Computed values

[r2SCAN on HSE06 geometries] monoclinic HfO2 [P2_1/c], (In_{Hf} + F_{O}) complex, charge -1, spin 1/2, on the O site with 3 Hf at a mean 2.08 Å, about C1 symmetry, nucleus: F with 2 Hf at 2.09 to 2.18 Å, 1 In at 2.28 Å and 1 O at 2.37 Å, part of the defect, 2.28 Å from the atom with the most spin (remark: this charge is never the stable one): spin density integrated over the atom's Voronoi cell = 0.053 electrons